DFT results

According to rSCAN, A15 Nb3Al [Pm-3n, #223] has a density of states within about 0.2 eV of the Fermi level of 1.363 states/eV per atom.
At the PBE level, RuV4TaO12 [Cmmm] shows an energy of formation of -2.27 eV per atom.